compound; space group; case; method; remark; result
Sc8C5; C2/m; point defect Va_C[0] (site 1 of 3), supercell of 26 atoms; r2SCAN; -; "mean outward shift of the defect site's first shell of neighbours 0.098 Å; largest shift of a host atom 0.213 Å"
ordered Ta0.5Nb0.5W7; Cmmm; point defect Ta_W[0] (site 4 of 6), supercell of 32 atoms; r2SCAN; -; "mean outward shift of the defect site's first shell of neighbours 0.016 Å; largest shift of a host atom 0.016 Å"
Ti4MnSe8; I-4m2; point defect Va_Ti[0], supercell of 26 atoms; PBEsol; -; "mean outward shift of the defect site's first shell of neighbours 0.030 Å; largest shift of a host atom 0.178 Å"
MoVS2Se2; P-6m2; neutral V-on-Mo antisite, 24-atom cell; r²SCAN+D3(BJ); -; "mean outward shift of the defect site's first shell of neighbours -0.050 Å; largest shift of a host atom 0.050 Å"
WSn3S5Se3; Cm; point defect Va_S[0] (site 3 of 3), supercell of 24 atoms; r2SCAN; -; "mean outward shift of the defect site's first shell of neighbours 0.038 Å; largest shift of a host atom 0.216 Å"
Li3HTeO4; P2_1/m; point defect Li_Te[0], supercell of 36 atoms; r²SCAN+D3(BJ); -; "mean outward shift of the defect site's first shell of neighbours -0.283 Å; largest shift of a host atom 0.315 Å"
TiW2NbSe8; P-6m2; point defect Ti_W[0], supercell of 36 atoms; r²SCAN+rVV10; -; "mean outward shift of the defect site's first shell of neighbours 0.017 Å; largest shift of a host atom 0.029 Å"
NiCdF6; R-3; neutral Cd-on-Ni antisite, 32-atom cell; r2SCAN; -; "mean outward shift of the defect site's first shell of neighbours 0.267 Å; largest shift of a host atom 0.302 Å"
AsP3; R3; point defect Va_P[0], supercell of 36 atoms; r2SCAN; -; "mean outward shift of the defect site's first shell of neighbours -0.198 Å; largest shift of a host atom 0.875 Å"
SnGe3Si2N8; R-3m; point defect Va_Si[0], supercell of 56 atoms; r2SCAN; -; "mean outward shift of the defect site's first shell of neighbours 0.255 Å; largest shift of a host atom 0.365 Å"
La2ZnIn; P4/mmm; point defect Va_In[0], supercell of 32 atoms; r2SCAN; doubtful: the result may have an error that comes from the set-up or the analysis; mean outward shift of the defect site's first shell of neighbours -0.013 Å
CaCuO2; Cmmm; point defect Va_Cu[0] (10-fold site), supercell of 32 atoms; r2SCAN; -; "mean outward shift of the defect site's first shell of neighbours 0.900 Å; largest shift of a host atom 0.900 Å"
MgRh2Si; Fm-3m; point defect Va_Rh[0], supercell of 32 atoms; r2SCAN; -; "mean outward shift of the defect site's first shell of neighbours -0.110 Å; largest shift of a host atom 0.250 Å"
Hf3S5Te; P31m; point defect Va_Hf[0], supercell of 54 atoms; r²SCAN+D3(BJ); doubtful: the cell, or its vacuum, may be too small for this result; "mean outward shift of the defect site's first shell of neighbours 0.160 Å; largest shift of a host atom 0.935 Å"
NbWAl6; C2/m; neutral Al vacancy (next to 8 Al, 3 Nb and 1 W), 24-atom cell; r2SCAN; -; "mean outward shift of the defect site's first shell of neighbours -0.056 Å; largest shift of a host atom 0.170 Å"
CrAu3; I4/mmm; point defect Va_Cr[0], supercell of 32 atoms; PBEsol; -; "mean outward shift of the defect site's first shell of neighbours -0.023 Å; largest shift of a host atom 0.046 Å"
Y8ZnTe4Se3; R-3m; neutral Te vacancy (site 1 of 2), 32-atom cell; r2SCAN; -; "mean outward shift of the defect site's first shell of neighbours -0.049 Å; largest shift of a host atom 0.065 Å"
Al3AsSb2; I-4m2; neutral Sb-on-Al antisite (next to 2 As and 2 Sb), 54-atom cell; r2SCAN; -; "mean outward shift of the defect site's first shell of neighbours 0.241 Å; largest shift of a host atom 0.418 Å"
Sr2TiGaO6; Fm-3m; point defect Va_O[0], supercell of 30 atoms; r2SCAN; -; "mean outward shift of the defect site's first shell of neighbours 0.201 Å; largest shift of a host atom 0.211 Å"
Mn2RuZnN; P4/mmm; point defect Va_Ru[0], supercell of 40 atoms; r2SCAN; -; "mean outward shift of the defect site's first shell of neighbours -0.140 Å; largest shift of a host atom 0.140 Å"
ordered Ge0.7Si0.3; I-4m2; point defect Va_Ge[0] (site 3 of 4), supercell of 50 atoms; r2SCAN; -; "mean outward shift of the defect site's first shell of neighbours -0.294 Å; largest shift of a host atom 0.396 Å"
Ta2Al; I41/amd; neutral Ta vacancy (next to 4 Al and 8 Ta), 24-atom cell; r2SCAN; -; "mean outward shift of the defect site's first shell of neighbours -0.022 Å; largest shift of a host atom 0.122 Å"
NaAgF2; P6_3/mmc; point defect Va_Ag[0], supercell of 32 atoms; PBEsol; -; "mean outward shift of the defect site's first shell of neighbours 0.063 Å; largest shift of a host atom 0.720 Å"
MgZr2Pt2; P4/mbm; point defect Va_Mg[0], supercell of 30 atoms; r2SCAN; -; "mean outward shift of the defect site's first shell of neighbours 0.045 Å; largest shift of a host atom 0.093 Å"